SiOCN glass (H atomic fraction 11%, model stoichiometry Si40O40N18C10H14), reaction Si-C + HCl → Si-Cl + H-C of one molecule with one Si-C bond, at one 1.88 Å bond picked as typical, with the attacked Si bonded to 2 O, 1 N and 1 C, and the leaving C to 4 Si at angles of 105°, 111° and 122° to the bond, in the product
functional: r²SCAN+rVV10
remark: the glass is a bond-switching model
r(Si_attacked–C_leaving): 2.84 Å
distance between the attacked Si and the Cl of the molecule: 2.06 Å
separation of the migrating hydrogen from the molecule-derived chlorine: 2.84 Å
distance of the transferred hydrogen atom from the leaving carbon atom: 1.08 Å